Task: estimate the transition-state theory on r2SCAN+rVV10 result for the reaction O-H* + Ru(acac)3 → O-Ru(acac)2* + Hacac (Ru(acac)3 = tris(acetylacetonato)ruthenium) at a full inhibitor layer of bis(dimethylamino)dimethylsilane (bound by SiMe2(NMe2)2 + H* → SiC4H12N* + C2H7N; 2.1 per nm²), less one molecule per cell, on amorphous SiO2 surface bearing 4.1 OH groups per nm² (1.45 nm² supercell, gas pressure 10 Pa) (remark: not checked against measurements; one patch of a glass that a learned potential made; the reference layer relaxed to a lower form; the slab has a lower form; with estimated vibrations).
Answer: log10[k_des(product) (s⁻¹)] at 250 °C 8.4 and base-10 logarithm of the reactive sticking coefficient, 250 °C -10.7

Task: estimate the transition-state theory on r2SCAN+rVV10 result for the reaction O-H* + ZnEt2 → O-ZnEt* + C2H6 (ZnEt2 = diethylzinc) at a full inhibitor layer of butanethiol (bound by BuSH + OH* → C4H9S* + H2O; 3.3 per nm²), less one molecule per cell, on amorphous HfO2 surface bearing 6.7 OH groups per nm² (1.19 nm² supercell, gas pressure 10 Pa) (remark: not checked against measurements; one patch of a glass that a learned potential made; with estimated vibrations).
Answer: log10[k_des(product) (s⁻¹)] at 250 °C 11.9 and base-10 logarithm of the reactive sticking coefficient, 250 °C -3.0